Simulation summary

| Compound | Space group | System | Theory | Remark | Result |
|---|---|---|---|---|---|
| (001) slab in vacuum with 6 cation layers cleaved from bulk θ-Al$_{2}$O$_{3}$ (space group C2/m) | - | indices referred to a 11.8 × 2.9 × 5.6 Å cell, in-plane lattice parameters optimized, as-cut areas used, clean surfaces | r2SCAN+rVV10 | not checked against measurements | second principal in-plane strain ε$_{II}$ vs. bulk (positive = tensile) -1.94 %; greater of the two in-plane principal strains relative to bulk, with tension taken as positive 0.84 %; energy gain on in-plane lattice relaxation 6.7 meV per cation |
| (Si, Ce) co-doped monoclinic Hf$_{0.5}$Zr$_{0.5}$O$_{2}$ (P21/c) with 6.25% Si and 6.25% Ce on the cation sites | - | zero stress, one Hf$_{14}$Zr$_{14}$Si$_{2}$Ce$_{2}$O$_{64}$ special quasirandom structure (SQS) | HSE | not checked against measurements | ε$_{∞}$ (mean) 4.35 |
| AlN | - | N interstitial complexed with Si substituting for Al, spin-1/2 center with charge +1, near-Cs symmetry | DD-PBE0 on HSE06 geometries | - | total aluminum spin population 0.05 electrons; total nitrogen spin population 0.93 electrons; total silicon spin population 0.01 electrons |
| fluorinated m-HfO$_{2}$(001) with 7.6 bridging F/nm² | - | Br atom (bonded to H, and to Hf of the surface) of intact adsorbed HBr, adsorbed at a surface density of 0.95 × 10¹⁴ per cm² | PBEsol ΔSCF on r2SCAN+rVV10 geometries | its lab check passed, but had no case like this; one of several forms of this termination; the surface is metastable, as it has a lower form; at best metastable, as a reacted form is lower | binding energy E$_{b}$ of the bromine 3d5/2 level with respect to the vacuum level of the surface without adsorbates (calibrated to one measured line) 76.88 eV |
| Cu2O | Pn-3m | Cl on O's site next to a vacancy of Cu, in its lowest form at each charge | DD-r2SCAN | not checked against measurements | lowest principal elastic dipole moment at charge 0 (positive sign: defect expands the lattice) 0.6 eV; intermediate eigenvalue of the elastic dipole tensor in charge state 0 (positive for lattice expansion) 1.5 eV; maximum eigenvalue of the elastic dipole tensor P$_{ij}$ for q = 0 (positive = expansive) 1.5 eV |
| rupture of the Ti–O linkage of Ti(OH)$_{3}$-OTi(OH)$_{3}$ (a molecular model of TiO$_{2}$) in water on attack by HO$_{2}$⁻ (whose O–O linkage stays intact) | - | 3 additional explicit water molecules, 1 M etchant, pathway in which the metal first binds the incoming group | LC-ωPBE-D3(BJ)/SMD//B3LYP-D4 | this method missed its lab check; includes the metal's uptake of water; the metal may hold too few waters; forms with a further bridge, which can be much lower, were left out | relative free energy ΔG of IM1 at 25 °C (bond still intact, new ligand other than water at the metal centre, separated reactants taken as zero) -23.7 kJ mol⁻¹; Gibbs free energy change from the isolated reactants to the second transition state (hydrogen transfer) at 25 °C -28.0 kJ mol⁻¹ |
| single Cl adatom on the Pd(111) surface | - | - | GGA-PBEsol | - | closest Pd separation at the diffusion saddle point (lowest-barrier hop) 2.34 Å; height above the topmost atom of the clean surface at the saddle point of the lowest-barrier hop 1.88 Å; Bader charge at the transition state of the lowest-barrier hop -0.34 e; adatom local spin magnetic moment, magnitude, by Hirshfeld analysis at the saddle of the minimum-barrier hop 0.00 μ_B |
| InAl3As4 | P-43m | interstitial Li, an ordered alloy, in the growth that favours it most, with chemical potentials relative to the elements of -0.92 eV for Li | r2SCAN with HSE06 band edges | a lower state may be missing; not checked against measurements | formation energy at the VBM for charge state +1 -0.61 eV; ΔH$_{f}$ (E$_{F}$ = E$_{VBM}$ + E$_{g}$/2) 0.46 eV |
| non-crystalline In-Zn oxide of metal composition In:Zn = 2:1 | - | In atom (bonded to 5 O; 3.93 Å from the defect) at an O vacancy (charge +2; the missing O was bonded to 2 In and 2 Zn; nearest metals Zn at 2.0 Å, In at 2.2 Å, Zn at 2.3 Å, In at 2.4 Å and In at 3.6 Å) | HSE06 on r2SCAN geometries | such values missed their lab check, which had only other elements; a learned potential made the glass; includes a lasting rearrangement of the glass | ¹¹⁵In NQCC (C_Q) 172 MHz |
| O diffusion along the Σ9 (111)/(-1-15)[1-10] asymmetric tilt grain boundary in fcc Cu | - | - | r²SCAN | this method missed its lab check | segregation energy from the Cu lattice interior, most stable bulk site as reference (negative = stable segregation) -0.83 eV |
| hydroxylated wurtzite ZnO(0001) with a bridging OH density of 5.6 × 10¹⁴ cm⁻² | - | surface O atom (bonded to 3 Zn, and to In of the adsorbate; level with the adsorbate-free surface's top heavy atom) beside the adsorbed product of the step O-H* + InCp → O-In* + CpH, adsorbed at a surface density of 0.92 × 10¹⁴ per cm² | r2SCAN on r2SCAN+rVV10 geometries | the slab has an unscreened polarization field; the product may have lower forms | ground-state q$_{Bader}$(O) -1.26 e; Bader charge on core-ionised O, counting the hole's positive charge -0.82 e |
| IrO$_{2}$ | P4$_{2}$/mnm, tetragonal | Co diffusing by the vacancy mechanism, replacing iridium, with an iridium-site vacancy as its partner | HSE06 on r2SCAN geometries | not checked against measurements; a lower path may be missing; a hybrid on so coarse a k-mesh is unreliable in a metal; activation energies built on it missed their lab check | diffusion barrier along [1$\bar{1}$0] 4.60 eV |